Computed values

Ru2Al3(001) (#139) by RPBE => adsorption energy of H by RPBE -0.01 eV, adsorption energy of CH3 by RPBE 0.43 eV, adsorption energy of H less that of CH3 by RPBE -0.44 eV
NdCdSn(101) (#62) by RPBE => adsorption energy of H by RPBE -0.25 eV, adsorption energy of CH3 by RPBE 0.65 eV, adsorption energy of H less that of CH3 by RPBE -0.90 eV
PaAu2Sn (Fm-3m), (110) surface by RPBE => adsorption energy of H by RPBE -0.03 eV, adsorption energy of CO by RPBE -0.75 eV, adsorption energy of H less that of CO by RPBE 0.73 eV
LaPtZn (Pnma), (210) surface by RPBE => adsorption energy of H by RPBE -0.19 eV
ScCu3ZnIn(10-11) (#160) by RPBE => adsorption energy of H by RPBE -0.31 eV, adsorption energy of CH3 by RPBE 1.19 eV, adsorption energy of H less that of CH3 by RPBE -1.50 eV
Ho2RuPt(102) (#123) by RPBE => adsorption energy of H by RPBE -1.02 eV, adsorption energy of N by RPBE -1.10 eV, adsorption energy of H less that of N by RPBE 0.08 eV
murashkoite (FeP), (101) facet by RPBE => adsorption energy of H by RPBE -0.13 eV
FeCuSb (P4/nmm), (001) surface by RPBE => adsorption energy of H by RPBE 0.73 eV, adsorption energy of CO by RPBE -0.33 eV, adsorption energy of H less that of CO by RPBE 1.06 eV